Computed values

Ba3SnO (121) surface in Imma, orthorhombic / r²SCAN+rVV10 / ionization energy 1.78 eV